La8PtAs3Te4 (space group R-3m), neutral As vacancy, 32-atom cell by r2SCAN => average outward relaxation of the first-neighbor shell around the defect 0.043 Å, greatest distance moved by any host atom 0.138 Å
monoclinic strontium titanium vanadium oxide SrTiVO5 (space group C2/c, no. 15), neutral titanium on the vanadium site, 32-atom supercell by r2SCAN => average outward relaxation of the first-neighbor shell around the defect 0.036 Å, greatest distance moved by any host atom 0.067 Å
orthorhombic palladium telluride Pd5Te (space group Cmmm, no. 65), neutral tellurium vacancy, 36-atom supercell by r2SCAN => average outward relaxation of the first-neighbor shell around the defect -0.072 Å, greatest distance moved by any host atom 0.238 Å
monoclinic ordered AlP0.5As0.5 (space group C2, no. 5), neutral arsenic on the aluminum site (next to 1 As and 3 P), 36-atom supercell by r2SCAN => average outward relaxation of the first-neighbor shell around the defect 0.132 Å, greatest distance moved by any host atom 0.154 Å
trigonal tantalum niobium nitride TaNbN (space group P-3m1, no. 164), neutral nitrogen vacancy (next to 6 Ta), 24-atom supercell by r2SCAN => average outward relaxation of the first-neighbor shell around the defect -0.009 Å, greatest distance moved by any host atom 0.019 Å
monoclinic ordered Sc0.125In0.75Ga0.125N (space group C2/m, no. 12), neutral nitrogen vacancy (site 4 of 4), 32-atom supercell by r2SCAN => average outward relaxation of the first-neighbor shell around the defect 0.006 Å, greatest distance moved by any host atom 0.046 Å
monoclinic ordered Ga0.25Al0.75As0.625Sb0.375 (space group Cm, no. 8), neutral antimony on the arsenic site (site 3 of 5), 48-atom supercell by r2SCAN => average outward relaxation of the first-neighbor shell around the defect 0.146 Å, greatest distance moved by any host atom 0.179 Å
CdSn3O4 (space group P21/m), neutral Sn-on-Cd antisite, 32-atom cell by r²SCAN+rVV10 => average outward relaxation of the first-neighbor shell around the defect -0.112 Å, greatest distance moved by any host atom 0.250 Å
monoclinic AlIn5As3Sb3 (space group Pm, no. 6), neutral arsenic vacancy (site 1 of 3), 24-atom supercell by r2SCAN => average outward relaxation of the first-neighbor shell around the defect -0.159 Å, greatest distance moved by any host atom 0.765 Å
tetragonal Sr-Mg-Ag-Ga compound Sr2MgAg4Ga3 (space group P-4m2, no. 115), neutral gallium vacancy (4-fold site), 30-atom supercell by r2SCAN => average outward relaxation of the first-neighbor shell around the defect 0.118 Å, greatest distance moved by any host atom 0.143 Å
rhombohedral ordered LiCdP0.5Sb0.5 (space group R3m, no. 160), neutral lithium on the cadmium site (next to 6 Li, 3 P and 1 Sb), 24-atom supercell by r2SCAN => average outward relaxation of the first-neighbor shell around the defect -0.057 Å, greatest distance moved by any host atom 0.103 Å
monoclinic Co-Pt-Ni-Al compound Co4PtNiAl2 (space group C2/m, no. 12), neutral cobalt on the aluminum site, 32-atom supercell by PBEsol => average outward relaxation of the first-neighbor shell around the defect -0.036 Å, greatest distance moved by any host atom 0.053 Å
tetragonal lanthanum cobalt boride LaCo2B2 (space group I4/mmm, no. 139), neutral cobalt vacancy, 25-atom supercell by r2SCAN => average outward relaxation of the first-neighbor shell around the defect -0.177 Å, greatest distance moved by any host atom 0.243 Å
tetragonal Ru-Rh-Ni-Al compound Ru2RhNi2Al5 (space group P4mm, no. 99), neutral ruthenium vacancy (14-fold site), 40-atom supercell by r2SCAN => average outward relaxation of the first-neighbor shell around the defect -0.007 Å, greatest distance moved by any host atom 0.035 Å
monoclinic AlGa2As2Sb (space group Pm, no. 6), neutral aluminum vacancy (next to 3 As and 1 Sb), 24-atom supercell by r2SCAN => average outward relaxation of the first-neighbor shell around the defect -0.182 Å, greatest distance moved by any host atom 0.492 Å
tetragonal magnesium scandium zirconium oxide MgSc2ZrO (space group P4/mmm, no. 123), neutral scandium vacancy, 40-atom supercell by r2SCAN => average outward relaxation of the first-neighbor shell around the defect 0.105 Å, greatest distance moved by any host atom 0.105 Å
hexagonal Gd-Fe compound GdFe5 (space group P6/mmm, no. 191), neutral iron vacancy (8-fold site), 36-atom supercell by PBEsol => average outward relaxation of the first-neighbor shell around the defect 0.015 Å, greatest distance moved by any host atom 0.064 Å
V3Cr5 (space group Cmmm), neutral Cr vacancy (site 3 of 3), 32-atom cell by r2SCAN => average outward relaxation of the first-neighbor shell around the defect -0.051 Å, greatest distance moved by any host atom 0.091 Å
triclinic potassium tin selenide K2SnSe3 (space group P-1, no. 2), neutral tin vacancy, 36-atom supercell by HSE06 => average outward relaxation of the first-neighbor shell around the defect -0.530 Å, greatest distance moved by any host atom 2.083 Å
Mn2FeGa (space group P4/mmm), neutral Mn-on-Fe antisite, 32-atom cell by PBEsol => average outward relaxation of the first-neighbor shell around the defect -0.002 Å, greatest distance moved by any host atom 0.004 Å
monoclinic potassium gallium chromium oxide KGaCr2O8 (space group C2/m, no. 12), neutral chromium vacancy, 36-atom supercell by r2SCAN => average outward relaxation of the first-neighbor shell around the defect -0.389 Å, greatest distance moved by any host atom 1.711 Å
rhombohedral ordered In0.5Ga0.125Al0.375Sb (space group R3m, no. 160), neutral gallium on the indium site (site 1 of 2), 32-atom supercell by r2SCAN => average outward relaxation of the first-neighbor shell around the defect -0.118 Å, greatest distance moved by any host atom 0.140 Å
cubic calcium lanthanum selenide CaLa3Se4 (space group Pm-3m, no. 221), neutral selenium vacancy (next to 6 La), 32-atom supercell by r2SCAN => average outward relaxation of the first-neighbor shell around the defect 0.042 Å, greatest distance moved by any host atom 0.042 Å
tetragonal ZnCu2SiSe4 (space group I-42m, no. 121), neutral zinc on the silicon site, 32-atom supercell by r2SCAN => average outward relaxation of the first-neighbor shell around the defect 0.101 Å, greatest distance moved by any host atom 0.144 Å